When tetragonal NbO2Br [P4/n] is calculated with r²SCAN, the rigidity modulus is 16 GPa and the Young's modulus of elasticity is 42 GPa.
When monoclinic CoTe3 [P2/m] is calculated with r2SCAN+rVV10, the rigidity modulus is 23 GPa and the Young's modulus of elasticity is 59 GPa.
When hexagonal SrZnOS [P6_3mc] is calculated with r2SCAN+rVV10, the rigidity modulus is 34 GPa and the Young's modulus of elasticity is 89 GPa.
We ran r²SCAN on tetragonal W4Al [I4/m] and found that its rigidity modulus is 134 GPa and its Young's modulus of elasticity is 345 GPa.
We ran r²SCAN on orthorhombic V3Ni4Pt2 [Immm] and found that its rigidity modulus is 98 GPa and its Young's modulus of elasticity is 259 GPa.
We ran r²SCAN on rhombohedral NaGaSiO4 [R3] and found that its rigidity modulus is 34 GPa and its Young's modulus of elasticity is 88 GPa.
When beta-MoGe2 is calculated with r2SCAN+rVV10, the rigidity modulus is 155 GPa and the Young's modulus of elasticity is 363 GPa.
We ran r2SCAN+rVV10 on trigonal Na2Pt2In [P-3m1] and found that its rigidity modulus is 21 GPa and its Young's modulus of elasticity is 57 GPa.
When orthorhombic La5Ge2Te2 [Cmce] is calculated with r2SCAN+rVV10, the rigidity modulus is 26 GPa and the Young's modulus of elasticity is 67 GPa.
When tetragonal Ba4GeSe2 [I-42d] is calculated with r²SCAN, the rigidity modulus is 17 GPa and the Young's modulus of elasticity is 42 GPa.
We ran r2SCAN+rVV10 on rhombohedral La2PbBi [R-3m] and found that its rigidity modulus is 14 GPa and its Young's modulus of elasticity is 37 GPa.
When NbTe2 [P63/mmc] is calculated with r2SCAN+rVV10, the rigidity modulus is 22 GPa and the Young's modulus of elasticity is 54 GPa.